Calculated properties

Crystal	System	Theory	Remark	Result
interstitial oxygen in amorphous gallium zinc oxide (Ga:Zn = 1:5)	at a site where it rests at charge 0 as a peroxide ion, with O bonded to Zn at 2.02 Å, Zn at 2.03 Å, Zn at 2.10 Å, and O bonded to Zn at 1.96 Å, Zn at 2.16 Å	HISS	a learned potential made the glass; not checked against measurements, and a related check on crystals missed; a single hole may be bound too weakly; one site in one model; a lower form exists; includes a lasting rearrangement of the glass	effective correlation energy U -1.33 eV
interstitial H near the interface of HfO2 on Ge(001)	2.3 Å into the Ge from interface 2, the lower (001) face of Ge against HfO2, bonded to 2 Ge at charge +1, bonded to 1 Ge at charge -1	HISS	one site in one model; its depth differs with its charge; the same calculation in HSE06 missed its lab check	effective correlation energy U (charge 0) -1.33 eV
Al vacancy near the interface of Si3N4 on polar Al0.25Ga0.75N surfaces	1.4 Å into the Al0.25Ga0.75N from interface 2, the N face, (000-1), of Al0.25Ga0.75N against Si3N4, at a site bonded to 4 N	r²SCAN	one site in one model; includes a wider rearrangement of the stack; the same calculation in HSE06 missed its lab check	effective correlation energy U (charge +2) -0.19 eV
In_Hf point defect close to the interface of amorphous HfO2 on amorphous InGa3Zn2O8	5.7 Å into the amorphous HfO2 from interface 2, at a site bonded to 7 O	TASK	one site in one model; includes a wider rearrangement of the stack; involves a charge at which the stack's own anions bond to each other; not converged with the cell's size; the same calculation in HSE06 missed its lab check	effective correlation energy U (charge 0) -1.10 eV
an O vacancy near the interface of amorphous SiO2 on β-Ga2O3(010)	4.3 Å into the amorphous SiO2 from interface 1, at a site bonded to 2 Si	HSE	one site in one model; a nearby site is lower; a lower state of another sort isn't counted; not converged with the cell's size; this method missed its lab check	effective correlation energy U (charge +1) -2.01 eV
V_P near the interface of HfO2 with the In-terminated (001) face of InP	4.9 Å into the InP from interface 2, the lower cation-terminated (001) face of InP against HfO2, at a site bonded to 4 In	r²SCAN	one site in one model; the same calculation in HSE06 missed its lab check	effective correlation energy U (charge 0) -0.25 eV; effective correlation energy U (charge -1) 0.89 eV; effective correlation energy U (charge -2) 0.10 eV
Al vacancy near the interface of SiO2 on polar Al0.25Ga0.75N surfaces	5.9 Å into the Al0.25Ga0.75N from interface 1, the metal face, (0001), of Al0.25Ga0.75N against SiO2, at a site bonded to 4 N	HISS	one site in one model; the defect moves or rebonds away from this site; not converged with the cell's size; an unsure charge correction; a broken-symmetry spin state; the same calculation in HSE06 missed its lab check	effective correlation energy U (charge +2) -0.29 eV
Mo substituting for Al near the interface of amorphous Al2O3 on single-layer MoS2	5.0 Å into the amorphous Al2O3 from interface 1, at a site bonded to 4 O	TASK	one site in one model; includes a wider rearrangement of the stack; not converged with the cell's size; the same calculation in HSE06 missed its lab check	effective correlation energy U (charge +2) 1.16 eV